Calculated properties

α-cristobalite SiO2(101) surface with 4.9 single silanol groups per nm², band of the O-H stretch of weakly hydrogen-bonded OH bonded to Si (4 modes per cell) at the reacting site before the step O-MoOCl3* + NH3 → O-MoOCl2(NH2)* + HCl (earlier: MoOCl4 binds at O-H and loses Cl as HCl), 1.6 nm² surface cell
functional: r²SCAN+rVV10
remark: not checked against measurements
IR band intensity per simulation cell (electric field along the surface normal): 130 km/mol

Si(100)-(2×1), with one H on each dimer atom, band of the antisymmetric C-H stretch of CH3 bonded to C (12 modes per cell) at the reacting site after the step Si-H* + Hf(NEt2)4 → Si-Hf(NEt2)3* + HNEt2, 1.2 nm² cell
functional: r²SCAN+rVV10
remark: not checked against measurements; the product may have lower forms
IR band intensity per simulation cell (electric field along the surface normal): 58 km/mol

hydroxylated α-Al2O3(1-102) surface with 4.1 terminal and 4.1 bridging OH groups per nm², band of the bend of OH bonded to three Al (the lower in wavenumber of 2 such; 4 modes per cell) at the reacting site before the step O-H* + HfCl4 → O-HfCl3* + HCl, 1.2 nm² surface cell
functional: rev-vdW-DF2
remark: not checked against measurements
IR band intensity per simulation cell (electric field along the surface normal): 36 km/mol

β-Si3N4(0001) with 6.0 NH2 and 6.0 NH per nm², band of the N-H stretch of hydrogen-bonded NH2 bonded to Si (the higher in wavenumber of 2 such; one mode per cell) at the reacting site after the step N-HfCl(NH2)2* + NH3 → N-Hf(NH2)3* + HCl (earlier: HfCl4 binds at N-H and loses Cl as HCl, then NH3 replaces the grafted group's Cl with NH2, releasing HCl (twice)), 1.5 nm² cell
functional: PBEsol
remark: not checked against measurements; the product may have lower forms; rough, from few k-points
total in-plane IR intensity per cell (both components added): 1100 km/mol

amorphous InGaZnO4 surface with 6.9 OH groups per nm², band of the O-H stretch of hydrogen-bonded OH bonded to Sn (one mode per cell) at the reacting site after the step O-SnMe3* + H2O → O-SnMe2(OH)* + CH4 (earlier: SnMe4 binds at O-H and loses Me as CH4), 1.2 nm² surface cell
functional: rev-vdW-DF2
remark: not checked against measurements; one small patch, and a learned potential made the glass; the product may have lower forms
IR band intensity per simulation cell (electric field along the surface normal): 12 km/mol

bare Ru(0001), band of the N-C stretch of CH2 bonded to N and Ru (mixed with the N-C stretch of CH3 bonded to N; one mode per cell) at the reacting site after the step NMe2* → MeN=CH2* + H* (earlier: NMe2 is adsorbed alone), 1.0 nm² cell
functional: rev-vdW-DF2
remark: not checked against measurements; the product may have lower forms
IR band intensity per simulation cell (electric field along the surface normal): 1.3 km/mol